Within HSE06 (partly with r2SCAN force constants) + T-matrix, C-site Fe in beta-SiC (uncharged defect, iron relaxed away from the ideal site, effectively an interstitial with an adjacent vacancy) (remark: not checked against measurements; from a small supercell, whose images affect the defect strongly) is found to have a f_res,min from the phonon scattering phase shifts, sharp or broad resonance of 3.8 THz.